Relaxed structures from a DFT study of the reaction Cl(g) + H* → HCl(g) (abstraction by a radical) at a surface Si atom on H-covered 4H-SiC(0001)

They can include metastable forms, forms that only their symmetry keeps from distorting, and reference structures, such as a clean host or a free molecule. Many lattices were held, and may come from another functional. Learned potentials proposed many of the starting structures, and made any amorphous part.

A slab (48 C, 1 Cl, 24 H and 48 Si atoms, net moment 1 μB), relaxed in r2SCAN+rVV10 with the first 36 atoms held:
121
Lattice="10.6518 0 0 -5.3259 9.2247 0 0 0 27.5" pbc="T T F"
H 1.775 0 6
H 7.101 0 6
H -0.888 1.538 6
H 4.438 1.538 6
H 1.775 3.075 6
H 7.101 3.075 6
H -0.888 4.612 6
H 4.438 4.612 6
H -3.551 6.15 6
H 1.775 6.15 6
H -0.888 7.687 6
H 4.438 7.687 6
C 1.775 0 7.08
C 7.101 0 7.08
C -0.888 1.538 7.08
C 4.438 1.538 7.08
C 1.775 3.075 7.08
C 7.101 3.075 7.08
C -0.888 4.612 7.08
C 4.438 4.612 7.08
C -3.551 6.15 7.08
C 1.775 6.15 7.08
C -0.888 7.687 7.08
C 4.438 7.687 7.08
Si 3.551 0 7.707
Si 8.877 0 7.707
Si 0.888 1.538 7.707
Si 6.213 1.538 7.707
Si -1.775 3.075 7.707
Si 3.551 3.075 7.707
Si 0.888 4.612 7.707
Si 6.213 4.612 7.707
Si -1.775 6.15 7.707
Si 3.551 6.15 7.707
Si -4.438 7.687 7.707
Si 0.888 7.687 7.707
C 3.551 0 9.589
C 8.876 0 9.588
C 0.888 1.538 9.588
C 6.214 1.537 9.589
C -1.776 3.075 9.589
C 3.551 3.075 9.588
C 0.888 4.613 9.588
C 6.214 4.613 9.589
C -1.776 6.15 9.588
C 3.551 6.15 9.589
C -4.438 7.687 9.588
C 0.888 7.688 9.588
Si -0.001 -0.001 10.221
Si 5.326 0 10.223
Si 2.663 1.537 10.221
Si 7.989 1.537 10.223
Si -0.001 3.075 10.221
Si 5.327 3.075 10.221
Si -2.663 4.612 10.223
Si 2.663 4.613 10.22
Si 5.326 6.15 10.223
Si 0 6.151 10.221
Si -2.663 7.687 10.223
Si 2.663 7.687 10.223
C 5.326 0 12.113
C 2.664 1.537 12.112
C 7.989 1.538 12.113
C -0.001 3.075 12.111
C 5.328 3.075 12.111
C -2.663 4.613 12.113
C 2.664 4.614 12.111
C 5.326 6.15 12.113
C -0.001 6.152 12.111
C -2.663 7.688 12.113
C 2.663 7.687 12.113
C 5.325 9.223 12.111
Si 3.551 -0.001 12.742
Si 8.876 0 12.742
Si 0.887 1.537 12.733
Si 6.214 1.537 12.742
Si 3.551 3.075 12.733
Si 8.875 3.075 12.742
Si 0.887 4.613 12.733
Si 6.214 4.613 12.742
Si -1.776 6.15 12.742
Si 3.551 6.151 12.742
Si -4.438 7.687 12.742
Si 0.888 7.688 12.742
C 3.551 0 14.627
C 8.877 0 14.626
C 0.883 1.53 14.621
C 6.214 1.538 14.626
C -1.775 3.075 14.627
C 3.56 3.075 14.622
C 0.883 4.62 14.621
C 6.214 4.612 14.626
C -1.775 6.15 14.626
C 3.551 6.15 14.627
C -4.438 7.687 14.626
C 0.887 7.688 14.626
Si 7.101 0 15.246
Si 4.44 1.534 15.249
Si 9.761 1.537 15.248
Si 1.775 3.075 15.181
Si 7.101 3.075 15.247
Si -0.891 4.613 15.248
Si 4.44 4.616 15.249
Si -3.55 6.15 15.246
Si 1.777 6.153 15.249
Si -0.887 7.687 15.247
Si 4.439 7.688 15.247
Si -3.549 9.222 15.249
H 1.768 0.005 16.737
H 7.101 0 16.736
H -0.88 1.535 16.737
H 4.437 1.545 16.738
H 7.103 3.075 16.738
H -0.88 4.615 16.737
H 4.436 4.605 16.738
H 1.769 6.145 16.737
H -3.55 6.15 16.736
H -0.888 7.688 16.738
H 4.438 7.687 16.737
H 1.798 3.071 17.383
Cl 1.844 3.063 18.72
